First-principles data

Calculations on a sheet of 1T-CrTe2 [P-3m1] (3 layers) with DFT-LDA yield a net moment of 0.79 μB/atom. With HSE06 hybrid DFT, we obtain for the (110) surface of CoGaGe [F-43m] (11.8 Å film) a density of states within about 0.2 eV of the Fermi level of 0.404 states/eV per atom. With HSE06 hybrid DFT, we obtain for lithium at the gold position in AuCoIr2La6 [R3] (1 in 4) a substitution energy of 1.61 eV. Calculations on Ga3Pt3Sc [R-3] with r²SCAN+rVV10 yield a calculated band gap of 0.00 eV. Calculations on a (101) slab of CoYSb2 [P4/nmm] (7.8 Å film) with HSE06 hybrid DFT (remark: doubtful) yield a work function of 4.32 eV. Calculations on a (010) slab of MnBSi [P21/m] (4.3 Å film) with r2SCAN meta-GGA (remark: doubtful) yield a surface energy of 2.10 J/m2. With r2SCAN meta-GGA, we obtain for a neutral missing gold atom (6-fold site) in Ga2AgAu5 [I4/mcm] (32-atom cell, from the pure elements) a defect formation energy of 0.07 eV. Calculations on a (010) slab of WCaBa2O6 [C2/m] (8.8 Å film) with WC (remark: doubtful: it includes the strain energy of another functional's geometry) yield a surface energy of 1.12 J/m2. With r2SCAN meta-GGA, we obtain for Ca2Sr2SiGe [Imma] a calculated band gap of 0.65 eV. Calculations on Al6Ni2Rh3Pt [I4mm] with r2SCAN meta-GGA yield a density of states within about 0.4 eV of the Fermi level of 0.377 states/eV per atom, a shear modulus (Hill average) of 87.99 GPa, a Young's modulus (Hill average) of 230.0 GPa, an energy of mixing from Rh2NiAl3 and Pt2NiAl3 in the P4/mmm structure of -1.884 meV/atom, a Poisson's ratio (Hill average) of 0.307 and a longitudinal speed of sound in a polycrystal of 6.142 km/s. Calculations on SnWS4 [Cm] with DFT-LDA yield a calculated band gap of 0.00 eV. Calculations on Pb substituting for Cu in YCuW2O8 [P2/c] (1 in 4) with r2SCAN meta-GGA yield a lattice constant a of 5.088 Å, a lattice constant b of 5.863 Å, a lattice constant c of 10.97 Å, a mean distance from the doped site to its 4 nearest neighbours of 2.405 Å and a change in volume per atom of 2.176 %. Calculations on molybdenum at the titanium position in pseudobrookite-type TiAl2O5 (1 in 6) with DFT (PBEsol) (remark: doubtful: differences from other cells or methods may come from unequal k-meshes, smearings or other settings) yield a largest spin moment on one atom of 1.048 μB. Calculations on Ta2TiSi5Ge [C2] with PBEsol+DMFT yield a largest lasting moment of a d shell in the paramagnet of 0.072 μB, a largest instantaneous moment of a d shell of 1.628 μB and a mass enhancement of the quasiparticles of 1.036. Calculations on In2Cu2S3Te [C2] with TPSS (remark: doubtful: it includes the strain energy of another functional's geometry) yield an energy of formation of -0.35 eV/atom. Calculations on ordered Rb0.5Li0.5Cl [Cmcm] with r²SCAN0 yield a calculated widest gap near the Fermi level of 7.655 eV and a calculated gap between filled and empty levels of 7.655 eV. Calculations on gallium at the silicon position in BeSiSb2 [I-42d] (1 in 8) with r2SCAN meta-GGA yield a substitution energy of -0.34 eV. With HSE06 hybrid DFT, we obtain for a (11-20) slab of ordered GeS0.5Te0.5 [R3m] (4.0 Å film) an ionization energy of 5.21 eV. Calculations on a (0001) slab of InNi3 [P63/mmc] (10.4 Å film) with DFT-LDA yield a work function of 5.04 eV. Calculations on a neutral Bi vacancy in Sc4BiSe2 [P21/m] (28-atom cell, from the pure elements) with HSE06 hybrid DFT (remark: doubtful: it includes the strain energy of another functional's geometry) yield a defect formation energy of 3.12 eV. Calculations on Li substituting for Cu in La2Pd3CuAl4 [P-4m2] (1 in 4) with BEEF-vdW yield a density of states within about 0.4 eV of the Fermi level of 0.717 states/eV per atom. With HSE06 hybrid DFT, we obtain for bismuth at the copper position in a sheet of CrCu2Se4 (1 in 8) an electron affinity of 5.26 eV. With HSE06 hybrid DFT, we obtain for a (110) slab of InTl4Br5 [I4/m] (22.0 Å film) an electron affinity of 2.68 eV. With r2SCAN meta-GGA, we obtain for a (100) film of Sn2AgRh2 (about 11 Å thick (on the ordered crystal's own axes), with Co for the outermost Rh) a density of states within about 0.2 eV of the Fermi level of 0.331 states/eV per atom, a spin polarisation near the Fermi level of 6.10 % and a largest spin moment on one atom of 1.831 μB. Calculations on VSbRh6 [P4/mmm] with r2SCAN meta-GGA yield a density of states within about 0.4 eV of the Fermi level of 0.669 states/eV per atom and an energy of mixing from VRh3 and SbRh3 in the Pm-3m structure of 5.024 meV/atom. With r2SCAN meta-GGA, we obtain for chlorine at the sulfur position (site 1 of 6) in NbNaS6 [Cc] (1 in 24) a net spin moment of the cell of 1 μB and a largest spin moment on one atom of 0.571 μB. Calculations on a (100) film of Ni4Pt2Co3 (about 11 Å thick (on the ordered crystal's own axes)) with r2SCAN meta-GGA yield a density of states within about 0.2 eV of the Fermi level of 0.859 states/eV per atom, a spin polarisation near the Fermi level of -68.91 % and a largest spin moment on one atom of 2.184 μB. With HSE06 hybrid DFT, we obtain for a (100) slab of AlInAsSb [Pmmn] (17.5 Å film) (remark: doubtful) a density of states within about 0.2 eV of the Fermi level of 0.306 states/eV per atom. Calculations on selenium at the phosphorus position in In4PAs2Sb [P-4m2] (1 in 4) with HSE06 hybrid DFT (remark: doubtful: it includes the strain energy of another functional's geometry) yield a substitution energy of 0.03 eV. With r2SCAN meta-GGA, we obtain for SnCuAg [F-43m] a lattice constant a of 6.124 Å, a density of 8.390 g/cm³, a mean distance to the nearest neighbour of 2.652 Å and a shortest distance between two atoms of 2.652 Å. Calculations on rhenium at the platinum position in CoPtO2 [R-3m] (1 in 7) with DFT (PBEsol) yield a density of states within about 0.4 eV of the Fermi level of 0.371 states/eV per atom, a spin polarisation near the Fermi level of -5.92 %, a net spin moment of the cell of 1.979 μB and a largest spin moment on one atom of 0.743 μB. Calculations on a (11-20) slab of AcKSeTe [R3m] (7.0 Å film) with SG4 yield an electron affinity of 2.39 eV.